formula  system  method  remark  initial-state contribution to the O 1s binding energy shift from the average over O atoms in the defect-free film [eV]  initial-state chemical shift of the O 1s XPS binding energy from the same atom's defect-free value [eV]
amorphous In-Ga-Zn-O (In:Ga:Zn = 2:3:1)  O atom (of a hydroxyl; neighbours Ga at 2.00 Å (which has 5 O), In at 2.14 Å (6 O); H at 1.022 Å; 1.02 Å from the defect) at interstitial H (charge -1; as a hydroxyl; nearest metals In at 2.3 Å, Ga at 2.5 Å, Ga at 2.6 Å, Ga at 2.7 Å and Zn at 3.0 Å)  r2SCAN  not checked against measurements; a learned potential made the glass; metals trap two of the electrons, and in HSE06 such forms are almost never as stable as charge +1; includes a lasting rearrangement of the glass; without the cell's charged background, about 0.2 eV higher per unit of positive charge; with the core hole its sign may differ  -0.39  0.41